Calculated properties

Within r2SCAN+rVV10, CsS₈Sb₅ in Cm, no. 8 is found to have a net moment of 0.00 μB/atom. Cu2ZnSiTe2Se2 in C2 was studied in HSE, where its net moment equals 0.00 μB/atom. Within r²SCAN, ordered Ta₀.₅Nb₀.₅ON in C2/m, no. 12 is found to have a net moment of 0.00 μB/atom. MnRh in Pm3̄m, no. 221 was studied in r²SCAN (remark: the magnetic order is undecided), where its net moment equals 0.00 μB/atom. Within r²SCAN, Y3CBi in Pm-3m is found to have a net moment of 0.00 μB/atom. Ac₃AuPt₈ in R3m, no. 160 was studied in r²SCAN, where its net moment equals 0.00 μB/atom. Within r2SCAN0, La4Zn3O9 in Pnma is found to have a net moment of 0.00 μB/atom. Within r²SCAN, Sc3MgIn in Cmcm (remark: the magnetic order is undecided) is found to have a net moment of 0.16 μB/atom.